Computed values

## GeFBrI(CH3)
VASP (PBE-MBD) results
E_lat: 58.0 kJ/mol

## CH3F
Our DFT code (PBE-D3) results
E_lat: 24.8 kJ/mol
molar specific volume: 27.7 cm³/mol
density ρ: 1.23 g cm⁻³

## GeF2ClI
VASP (PBE-MBD) results
E_lat: 45.3 kJ/mol

## GeH3I
Quantum ESPRESSO (B86bPBE-XDM) results
E_lat: 63.0 kJ/mol
molar specific volume: 52.6 cm³/mol
density ρ: 3.85 g cm⁻³

## system of composition GeHI3
VASP (vdW-DF2) results
E_lat: 81.0 kJ/mol

## system of composition CHI3
Our DFT code (PBE-D3) results
E_lat: 93.9 kJ/mol
molar specific volume: 86.0 cm³/mol

## system of composition CFBr3
Quantum ESPRESSO (B86bPBE-XDM) results
E_lat: 41.6 kJ/mol
molar specific volume: 78.9 cm³/mol
density ρ: 3.43 g cm⁻³